Computed values

[r²SCAN on HSE06 geometries] monoclinic ZrO₂ [P2₁/c], pair made of Ca at the Zr position and Cl at the O position, charge 0, spin 1/2, on the O site with 3 Zr at a mean 2.09 Å, about C1 symmetry, nucleus: Zr with 6 O at 2.06 to 2.19 Å and 1 Cl at 2.48 Å, 4.42 Å from the atom with the most spin (remark: this charge is never the stable one; the isotropic part is numerically unsure by about 3 MHz; the isotropic part lacks core polarization; in a test radical the isotropic part was over 25% off the all-electron value): isotropic ⁹¹Zr hyperfine coupling a = -1.58 MHz
[DD-PBE0 on HSE06 geometries] HfZrO4 [Pc], F on O's site next to F on O's site, polar orthorhombic phase, Hf and Zr in alternate (001) planes, charge +1, spin 1/2, on the O site with 1 Hf and 2 Zr at a mean 2.11 Å and the O site with 2 Hf and 1 Zr at a mean 2.11 Å, about C1 symmetry, nucleus: Zr with 5 O at 2.13 to 2.22 Å and 2 F at 2.18 to 2.33 Å, with the most spin (remark: hardly checked against measurements for such a metal; this charge is never the stable one; much of the isotropic part may be the PAW potential's error; the isotropic part is numerically unsure by about 3 MHz; the orbital term is left out, and may be large; the isotropic part lacks core polarization): isotropic ⁹¹Zr hyperfine coupling a = 100 MHz